First-principles data

compound  symmetry  case  measured  functional  remark  result
3C-silicon carbide  F-43m, No. 216  (110) biaxial strain, ε = +4.5%  unstrained SiC (3C, F-43m): hole mass = 0.45 m_e  DFT-LDA  -  hole mass (harmonic mean over directions) 0.522 m_e; energy relative to the unstrained cell 69.27 meV/atom; mean in-plane stress, positive in tension 22.65 GPa
ordered Ga0.5Al0.5N  P3m1, No. 156  -  -  GGA-PBE  -  hole mass (harmonic mean over directions) 0.627 m_e
In2BP3  I-4m2, No. 119  -  -  GGA-PBEsol  doubtful: the gap is so narrow that the bands may be inverted  hole mass (harmonic mean over directions) 0.173 m_e
half-Heusler NiScSb  -  P = 10 GPa  -  LDA+SOC  doubtful: the gap is so narrow that the bands may be inverted  hole mass (harmonic mean over directions) 0.403 m_e
K2HF  P4/mmm, No. 123  -  -  r²SCAN+rVV10  -  hole mass (harmonic mean over directions) 1.241 m_e; energy of mixing from KF and KH in the Fm-3m structure 9.863 meV/atom
cubic boron arsenide  F-43m, No. 216  (001) biaxial strain, ε = +2.4%  -  PBE+D3  -  hole mass (harmonic mean over directions) 0.216 m_e; energy relative to the unstrained cell 14.14 meV/atom; mean in-plane stress, positive in tension 6.643 GPa
CaCN2 (calcium cyanamide)  R-3m, No. 166  -  -  GLLB-SC  -  hole mass (harmonic mean over directions) 0.963 m_e
rocksalt rubidium iodide  Fm-3m, No. 225  P = 2 GPa  -  GGA-PBE  -  hole mass (harmonic mean over directions) 0.898 m_e
GaP (gallium phosphide)  -  under biaxial strain of +1.6% in the (001) plane, other dimensions fixed  unstrained GaP (F-43m): hole mass = 0.6 m_e (weighted average)  GGA-PBE  -  hole mass (harmonic mean over directions) 0.176 m_e; energy relative to the unstrained cell 5.711 meV/atom; mean in-plane stress, positive in tension 2.638 GPa
TlCl  Fm-3m  -  TlCl (phase not stated): hole mass = 0.98 m_e (transverse, polaron mass, 100 ellipsoid, at 5 K or lower, cyclotron resonance)  PBE+SOC  -  hole mass (harmonic mean over directions) 0.467 m_e
rutile magnesium fluoride  -  P = 6 GPa  -  PBE+D3(BJ)  -  hole mass (harmonic mean over directions) 2.845 m_e
AlGa2N3  I-4m2, No. 119  -  -  optB86b-vdW  -  hole mass (harmonic mean over directions) 0.465 m_e
B3 zinc oxide  -  P = 12 GPa  ZnO (wurtzite, P63mc) at ambient pressure: hole mass = 0.59 m_e  GGA-PBE  -  hole mass (harmonic mean over directions) 0.422 m_e
BiMgK  P4/nmm, No. 129  -  -  DFT-LDA  doubtful  hole mass (harmonic mean over directions) 0.160 m_e
clausthalite (lead selenide)  -  (001) biaxial strain, ε = +1.5%  unstrained PbSe (Fm-3m): hole mass = 0.34 m_e (300 K)  GGA-PBE  -  hole mass (harmonic mean over directions) 0.125 m_e; energy relative to the unstrained cell 5.015 meV/atom; mean in-plane stress, positive in tension 1.706 GPa
InP (indium phosphide)  -  [110] axis strained by +2.4%, remaining dimensions unchanged  unstrained InP (F-43m): hole mass = 0.4 m_e (298 K)  TPSS  -  hole mass (harmonic mean over directions) 0.099 m_e